| formula | system | method | work function [eV] | shortest distance between the first layer and substrate Ir atoms [Å] | Bader partial charge per atom in the first layer [e] | absolute Hirshfeld spin moment per atom of the top layer [Bohr magnetons] |
|---|---|---|---|---|---|---|
| Al lattice-matched in-plane to an Ir(111) substrate | 2-monolayer film | r²SCAN+rVV10 | 3.84 | 2.55 | 1.37 | 0.00 |